Relaxed structures from a DFT study of these cases:
- tris(acetylacetonato)ruthenium adsorbed on a disordered RuO2 layer on Ru(0001), with 3.8 OH per nm² (a model of ruthenium's native oxide)
- the reaction O-H* + Ru(acac)3 → O-Ru(acac)2* + Hacac (Ru(acac)3 = tris(acetylacetonato)ruthenium) on a disordered RuO2 layer on Ru(0001), with 3.8 OH per nm² (a model of ruthenium's native oxide)
- the reaction Ru(acac)3 → C15H20O6Ru* + H* (by C-H scission; Ru(acac)3 = tris(acetylacetonato)ruthenium) on a disordered RuO2 layer on Ru(0001), with 3.8 OH per nm² (a model of ruthenium's native oxide)

They can include metastable forms and reference structures, such as a clean host or a free molecule. Learned potentials proposed many of the starting structures, and made any amorphous part.

A slab (C15H27O41Ru92, net moment 1.5 μB), relaxed in r2SCAN+rVV10 with the first 25 atoms held:
175
Lattice="13.485 0 0 -6.7425 11.6784 0 0 0 32.5" pbc="T T F"
Ru 1.348 0.779 6
Ru 4.045 0.779 6
Ru 6.742 0.779 6
Ru 9.44 0.779 6
Ru 12.136 0.779 6
Ru 0 3.114 6
Ru 2.697 3.114 6
Ru 5.394 3.114 6
Ru 8.091 3.114 6
Ru 10.788 3.114 6
Ru -1.348 5.45 6
Ru 1.348 5.45 6
Ru 4.045 5.45 6
Ru 6.742 5.45 6
Ru 9.44 5.45 6
Ru -2.697 7.786 6
Ru 0 7.786 6
Ru 2.697 7.786 6
Ru 5.394 7.786 6
Ru 8.091 7.786 6
Ru -4.045 10.121 6
Ru -1.348 10.121 6
Ru 1.348 10.121 6
Ru 4.045 10.121 6
Ru 6.742 10.121 6
Ru 5.387 1.562 8.027
Ru 1.339 3.901 8.025
Ru 4.036 3.901 8.04
Ru 9.432 3.881 8.013
Ru -2.68 6.228 8.021
Ru -0.016 6.245 8.034
Ru -4.045 8.544 8.048
Ru 1.356 8.567 8.038
Ru 6.743 8.552 8.021
Ru -5.372 10.916 8.036
Ru -2.702 10.887 8.037
Ru 0.01 1.534 8.071
Ru 8.096 1.55 8.064
Ru 10.779 1.546 8.069
Ru 2.659 1.561 8.069
Ru -1.36 3.896 8.053
Ru 6.745 3.884 8.058
Ru 2.731 6.234 8.053
Ru 5.407 6.211 8.081
Ru 8.073 6.244 8.055
Ru -1.348 8.568 8.05
Ru 4.078 8.589 8.072
Ru 0.001 10.893 8.062
Ru 2.713 10.888 8.101
Ru 5.393 10.912 8.064
Ru 9.444 5.425 10.026
Ru 1.348 5.53 10.03
Ru 6.683 0.755 10.108
Ru 4.032 0.872 10.09
Ru 5.405 3.085 10.106
Ru 8.094 3.06 10.112
Ru 10.741 3.095 10.052
Ru -0.034 3.194 10.071
Ru 2.592 3.165 10.125
Ru 6.778 5.364 10.142
Ru -2.691 7.741 10.093
Ru -0.015 7.798 10.113
Ru 2.778 7.791 10.099
Ru 8.158 7.791 10.15
Ru -3.98 10.064 10.109
Ru 6.828 10.234 10.053
Ru 12.156 0.817 10.164
Ru 9.43 0.852 10.197
Ru -1.301 5.439 10.159
Ru 4.102 5.456 10.17
Ru 5.438 7.697 10.167
Ru 1.252 10.027 10.15
Ru -1.297 10.127 10.152
Ru 1.294 0.834 10.279
Ru 4.254 10.061 10.275
O 2.604 10.778 11.387
O -0.583 4.292 11.772
O -2.726 9.899 11.834
O 9.533 5.131 11.936
O 6.563 0.577 12.031
O 3.99 1.327 11.96
O 8.848 2.195 11.952
O 1.199 6.123 11.997
O 2.243 3.502 12.099
O 5.704 7.408 12.102
O 2.985 7.984 12.074
O 11.908 1.156 12.177
O 8.433 7.672 12.173
O 5.091 10.014 12.197
O 1.308 1.087 12.291
Ru 4.109 3.284 12.311
O 6.906 4.837 12.258
Ru 6.814 8.963 12.293
Ru 6.556 11.413 12.333
Ru -3.918 11.525 12.332
O 4.169 5.303 12.416
Ru 6.844 2.464 12.471
Ru -3.003 8.054 12.636
Ru -2.135 5.522 12.708
Ru -0.267 7.525 12.684
Ru 1.693 9.402 12.685
Ru -0.817 10.451 12.781
O -5.385 10.303 12.913
Ru 0.865 4.58 13.147
O 10.994 3.72 13.326
Ru 8.287 5.868 13.26
Ru 2.662 6.471 13.26
Ru 5.83 5.995 13.451
O 5.269 2.694 13.621
O -1.438 8.718 13.601
Ru 12.073 2.139 13.801
Ru 9.32 2.783 13.771
O -0.531 5.859 13.796
O -3.378 6.542 13.833
O 1.301 7.857 13.849
O 0.743 10.585 13.812
O -2.406 11.326 13.868
H 4.608 0.565 14.041
H 3.584 10.191 13.994
H 7.736 0.762 14.115
O 0.135 3.054 14.063
O 7.648 1.731 14.242
O 12.844 0.31 14.272
O 8.407 4.27 14.378
O 4.251 6.955 14.411
O 7.234 6.857 14.478
O 2.25 4.938 14.636
H 5.568 3.767 14.653
O 10.564 1.953 14.892
O 5.967 9.226 14.877
H 0.04 0.198 14.954
O 5.924 4.623 15.046
H 6.895 4.426 15.108
C 3.761 10.203 15.085
H 4.153 11.197 15.293
H 1.755 5.304 15.381
C 4.771 9.131 15.358
C 4.188 7.724 15.593
H -2.909 9.736 15.579
H 2.823 10.038 15.611
H -3.075 8 15.804
H 3.127 7.828 15.861
C -3.042 8.956 16.333
O 8.121 9.118 16.303
H 0.35 2.179 16.37
H 3.86 5.131 16.41
C 4.873 6.981 16.72
O 6.7 11.408 16.812
Ru 6.241 9.452 16.92
H -2.188 8.967 17.008
C -4.336 9.171 17.047
C 4.288 5.716 17.222
C -0.138 2.01 17.332
O 5.864 7.481 17.26
C 12.739 0.639 17.379
H -0.877 2.789 17.509
H 5.032 5.137 17.763
O 4.423 9.775 17.841
H 3.483 5.993 17.915
C 11.515 0.454 18.022
H 0.635 2.074 18.104
H 1.942 10.982 18.052
C 4.058 10.938 18.2
H 11.043 1.349 18.405
C -4.343 9.403 18.435
O 6.799 9.597 18.819
C 2.701 10.998 18.84
H -3.384 9.416 18.933
C -5.47 9.585 19.226
H 9.305 0.226 19.424
H 2.549 10.119 19.465
C -5.332 9.781 20.707
H -4.291 9.792 21.022
H -5.81 10.72 20.995
H 7.626 8.98 21.229
